Calculated properties

crystal & space group & case & theory & remark & result \\
\hline
SiC & P63/mmc & - & RPBE & doubtful: it includes the strain energy of another functional's geometry & energy relative to wurtzite 852.8 meV/atom \\
GeO$_{8}$SiSn$_{2}$ & Cmmm & - & GGA-PBE & - & formation enthalpy -1.7 eV atom⁻¹ \\
Ba2CdOsO6 & Fm-3m & - & rev-vdW-DF2 & - & formation enthalpy -2.0 eV atom⁻¹ \\
SnGe3Si2N8 & Pm & -0.75% uniaxial strain along [100] & MACE-MPA-0 (machine-learned potential) & - & E$_{strained}$ − E$_{unstrained}$ 0.323 meV/atom; uniaxial stress (+ tensile, − compressive) -1.035 GPa \\